DFT results

[DD-PBE0 + transition-state theory with r2SCAN prefactors] an interstitial H2 molecule in amorphous Ga-Zn oxide (Ga:Zn = 2:1), mean over sites beside voids (remark: a learned potential made the glass; not checked against measurements): log10 of the lowest-barrier reaction rate (per second) from H2 to metal-bound H and hydroxyl at 100 °C in charge state 0 = 1.5, log10 of the lowest-barrier reaction rate (per second) from H2 to metal-bound H and hydroxyl at 250 °C in charge state 0 = 4.4, log10 of the lowest-barrier reaction rate (per second) from H2 to metal-bound H and hydroxyl at 400 °C in charge state 0 = 6.0